{"compound": "monoclinic Ba3Ag4In2", "space_group": "No. 12", "method": "r²SCAN", "colour CIELAB (L*)": 80, "colour CIELAB (a*)": 2, "colour CIELAB (b*)": 8, "colour CIELAB (C*)": 8}
{"compound": "TiP2O7", "space_group": "P21/c", "method": "r²SCAN", "electron density of states mass [m_e]": 6.5, "effective density of conduction states at 300 K [per cm³]": 4.1e+20, "distance to the next conduction band [eV]": 0.00, "hole mass [m_e]": 6.1, "hole density of states mass [m_e]": 6.4, "effective density of valence states at 300 K [per cm³]": 4.1e+20}
{"compound": "orthorhombic CsAgPuSe3", "space_group": "No. 63", "method": "r2SCAN+rVV10", "electron effective mass [m_e]": 9.00}
{"compound": "orthorhombic Sc2Pd3Si2", "space_group": "No. 55", "method": "r²SCAN", "plasma frequency [eV]": 2.49, "rms Fermi velocity [×10⁵ m/s]": 3.55, "resistivity times mean free path [×10⁻¹⁶ Ω m²]": 30.0, "lowest plasma frequency [eV]": 1.95, "highest plasma frequency [eV]": 3.19, "resistivity times mean free path along best axis [×10⁻¹⁶ Ω m²]": 19.0}
{"compound": "tetragonal SrAu2Zn9", "space_group": "No. 141", "method": "r²SCAN", "interband ε2 (3 eV)": 13, "interband ε2 (5 eV)": 3.9}
{"compound": "orthorhombic Sc4Sb3Se", "space_group": "No. 25", "method": "r²SCAN", "shear modulus [GPa]": 44.9, "Young's modulus [GPa]": 112, "Poisson ratio": 0.24, "density [g/cm³]": 5.23, "hydrostatic bulk modulus [GPa]": 71.9, "universal anisotropy index": 0.37}
{"compound": "Th5Sn3", "space_group": "P63/mcm", "method": "r²SCAN", "absorption of a small sphere in water (400 to 700 nm) [μm²/μm³]": 15, "absorption of a small sphere in water (700 to 1350 nm) [μm²/μm³]": 4.5}
{"compound": "rhombohedral SnTa(PO4)3", "space_group": "No. 161", "method": "r²SCAN", "mean Bader basin volume (Sn) [Å³]": 9.1, "mean Bader basin volume (Ta) [Å³]": 8.9, "mean Bader basin volume (P) [Å³]": 2.7, "mean Bader basin volume (O) [Å³]": 16.5}
{"compound": "monoclinic C18H18S4", "space_group": "No. 14", "method": "r2SCAN+rVV10", "hole mass (along c) [m_e]": 2.5}
{"compound": "rhombohedral Ca2PbUS6", "space_group": "No. 146", "method": "r2SCAN+rVV10", "energy above hull [meV/atom]": 109, "cohesive energy [eV/atom]": 4.78, "density [g/cm³]": 4.57, "formation energy with spin-orbit coupling [eV/atom]": -1.570}
{"compound": "NaLiB4O7", "space_group": "Fdd2", "method": "r2SCAN shifted to the HSE06 gap", "onset of direct absorption at 1 per μm [eV]": 8.29, "calculated onset above band gap [eV]": 0.42, "onset of direct absorption at 10 per μm [eV]": 9.18, "direct absorption at 589 nm [per μm]": 0.00, "efficiency of an ideal solar cell 0.5 μm thick by direct absorption [%]": 0.0}
{"compound": "cubic Tl3NpF8", "space_group": "No. 221", "method": "r²SCAN", "volume [Å³/atom]": 18.9}
{"compound": "tetragonal ZrTi2In", "space_group": "No. 123", "method": "r²SCAN", "remark": "metallic, and in good metals electrons carry most of the heat", "bulk over shear modulus": 3.18, "longitudinal sound speed [km/s]": 4.66, "transverse sound speed [km/s]": 2.19, "mean sound speed [km/s]": 2.47, "Debye temperature [K]": 272, "minimum lattice thermal conductivity [W/(m K)]": 0.69}
{"compound": "orthorhombic Ca2RhSi3", "space_group": "No. 69", "method": "r²SCAN", "formation energy [eV/atom]": -0.67}
{"compound": "trigonal BaSbAsO6", "space_group": "No. 149", "method": "HSE", "calculated band gap [eV]": 4.99}
{"compound": "rhombohedral Mo3Mn3Si2", "space_group": "No. 155", "method": "r²SCAN", "formation energy [eV/atom]": -0.17}
{"compound": "orthorhombic LaFe2Al3", "space_group": "No. 63", "method": "r²SCAN", "resistivity times mean free path along worst axis [×10⁻¹⁶ Ω m²]": 41.4}
{"compound": "cubic PdAlSi", "space_group": "No. 216", "method": "r²SCAN", "wavelength (dip in reflectance) [nm]": 540, "reflectance (dip in reflectance) [%]": 20}
{"compound": "tetragonal NiRhIn2", "space_group": "No. 123", "method": "r²SCAN", "plasma frequency [eV]": 5.23, "rms Fermi velocity [×10⁵ m/s]": 5.77, "resistivity times mean free path [×10⁻¹⁶ Ω m²]": 11.2, "lowest plasma frequency [eV]": 5.07, "highest plasma frequency [eV]": 5.54, "resistivity times mean free path along best axis [×10⁻¹⁶ Ω m²]": 9.20}
{"compound": "tetragonal ThOs2Si2", "space_group": "No. 139", "method": "r²SCAN", "unscreened plasma energy of free electrons [eV]": 4.30, "least unscreened plasma energy over polarisations [eV]": 3.52, "lowest plasmon [eV]": 17.77, "sunlight absorbed by an opaque piece [%]": 52, "daylight through a 10 nm film [%]": 35, "width of hyperbolic range [eV]": 0.00}
{"compound": "orthorhombic ScZrNi2", "space_group": "No. 38", "method": "r²SCAN", "absorption of a small sphere in water (400 to 700 nm) [μm²/μm³]": 15, "absorption of a small sphere in water (700 to 1350 nm) [μm²/μm³]": 5.4}
{"compound": "monoclinic GdIrI6", "space_group": "No. 5", "method": "HSE", "calculated band gap [eV]": 2.51}
{"compound": "trigonal ordered Rb1.5Na0.5CO3", "space_group": "No. 164", "method": "r²SCAN", "nearest neighbours (C–O) [Å]": 1.29, "nearest neighbours (Na–O) [Å]": 2.51, "nearest neighbours (Rb–O) [Å]": 2.83}
{"compound": "rhombohedral Zn2GaV3O8", "space_group": "No. 148", "method": "r2SCAN+U", "Neel temperature [K]": 45, "mean field temperature [K]": 76, "Curie Weiss temperature [K]": 46, "magnon bandwidth [meV]": 31, "fastest magnon speed [km/s]": 2.8, "slowest magnon speed [km/s]": 1.9}